DFT results

Formula, Symmetry, Case, measured, Functional, Remark, Result
Cu4LaSc, P6/mmm, -, -, DFT-r2SCAN, -, density 6.75 g/cm3; energy relative to the most stable decomposition products 8 meV/atom; energy of cohesion 4.13 eV/atom; N(E_F) 0.59 per eV per atom
CoGe3La3 (20-1) surface, C2/m, -, -, DFT-r2SCAN, -, work function Φ 2.18 eV
NaSb(PO4)2, R-3, -, -, r2SCAN+rVV10, -, K_0 31 GPa
perovskite O3VY (121) surface, Pnma, -, -, DFT-r2SCAN, -, γ_surf 1.46 J/m^2
spinel CdFe2O4, Fd-3m, -, "formation enthalpy -1069.8 kJ/mol, or -1.584 eV/atom", r2SCAN+U, -, formation energy from the elements -1.58 eV/atom
Co3Ge5Si, C2/m, -, -, DFT-r2SCAN, -, formation energy from the elements 0.06 eV/atom
InTcZr2, Fm-3m, -, -, r2SCAN+rVV10, -, magnetic moment per atom 0.00 μB/atom
RbMnGaF6, P312, -, -, DFT-HSE06, -, calculated VBM–CBM gap 5.03 eV
Ca6OSi2, P2_1/c, copper interstitial defect, -, "r2SCAN, against HSE06's band edges", -, donor ionization energy ΔE_D from the conduction band edge 0.14 eV; acceptor transition level relative to the valence band maximum 0.75 eV; depth of the deepest CTL from the closest band edge 0.14 eV
CaCu2Al3, P6/mmm, -, -, DFT-r2SCAN, -, volume per atom 16.9 Å³ per atom
Y6GaTe3Se2, C2/m, temperature: 300, -, r2SCAN+rVV10, -, fractional four-phonon contribution to the inverse lifetime of heat-carrying phonons at 300 K from Boltzmann transport theory at the r2SCAN level 10.4 %; r2SCAN BTE mean free path Λ_50 at 50% thermal conductivity accumulation at 300 K 30.9 nm
NPtScTi2 (110) surface, I4/mcm, -, -, DFT-r2SCAN, -, γ_surf 2.31 J/m^2
CLi2Rh2, P4/mmm, -, -, r2SCAN+rVV10, -, formation energy from the elements -0.15 eV/atom
As2CaMg2, P-3m1, -, -, DFT-HSE06, -, calculated VBM–CBM gap 1.91 eV
BCuHg2Se4, I-4, -, -, r2SCAN+rVV10, -, density 7.44 g/cm3; energy relative to the most stable decomposition products 38 meV/atom; energy of cohesion 3.04 eV/atom
Al4CaIrSi2 (001) surface, P4/mmm, -, -, DFT-r2SCAN, -, work function Φ 3.02 eV
RhZnZr, Cmcm, -, -, DFT-r2SCAN, -, K_0 156 GPa
MoO2, Pnma, -, MoO2 (P21/c): formation enthalpy -588.7 kJ/mol (298 K), r2SCAN+U, -, formation energy from the elements -1.97 eV/atom
zinc orthostannate (Zn2SnO4), P4_122, -, -, r2SCAN+rVV10, -, formation energy from the elements -1.79 eV/atom
K2Se4Si, C2/m, -, -, r2SCAN+rVV10, -, magnetic moment per atom 0.00 μB/atom
monoclinic samarium molybdate, -, -, -, DFT-HSE06, 4f levels left out, calculated VBM–CBM gap 4.77 eV
NiSb31Sc32, Im-3m, -, -, DFT-r2SCAN, -, largest atomic magnetic moment 0.29 Bohr magnetons; saturation magnetization 0.07 T; absolute value of the spin polarization at E_F 48 %
NaLi2MnO4, Pmn21, -, -, r2SCAN+U, -, largest atomic magnetic moment 1.58 Bohr magnetons; saturation magnetization 0.26 T; magnetic energy difference ΔE = E_other − E_FM (lowest-energy other order) 1 meV per magnetic atom
AlC2Ta3 MAX phase, -, neutral carbon vacancy, -, DFT-r2SCAN, -, change in total supercell magnetisation on introducing a vacancy 0.00 Bohr magnetons
Al2Pt2Th (100) surface, P4/nmm, -, -, DFT-r2SCAN, -, γ_surf 1.45 J/m^2
ordered ZnTe0.75Se0.25, P-43m, -, -, a search for surface states (r2SCAN+rVV10), -, calculated band gap narrowing due to unoccupied surface states 0.00 eV; calculated extent of occupied surface states into the band gap 0.00 eV; calculated total extent of surface states into the band gap 0.00 eV
Hf2Mn3Ta, P6_3/mmc, -, -, r2SCAN+rVV10, -, largest atomic magnetic moment 2.77 Bohr magnetons; saturation magnetization 0.00 T; absolute value of the spin polarization at E_F 0.00 %; magnetic energy difference ΔE = E_other − E_FM (lowest-energy other order) -32 meV per magnetic atom
Mn4O9Ta2, P-3c1, -, "density 6.81 g/cm³ (hexagonal, Mn4Nb2O9 type, X-ray density)", r2SCAN+U, -, density 6.84 g/cm3; energy relative to the most stable decomposition products -15 meV/atom
hexagonal germanium dioxide, -, spin-unpolarized, "GeO2 (hexagonal, P3121): cohesive energy 4.9094 eV per atom (0 K); GeO2 (α-quartz type, P3121): density 4.2797 g/cm³ (299 K, X-ray density)", DFT-r2SCAN, -, density 4.26 g/cm3; energy of cohesion 4.95 eV/atom
AcO3V, Pm-3m, -, -, r2SCAN+rVV10, -, volume per atom 12.3 Å³ per atom
Al3GdNi2, P6/mmm, -, -, DFT-r2SCAN, -, volume per atom 15.8 Å³ per atom
Y2GaTe, Cmcm, "neutral Ga vacancy, Ga-rich", -, DFT-r2SCAN, -, formation energy E_f 2.74 eV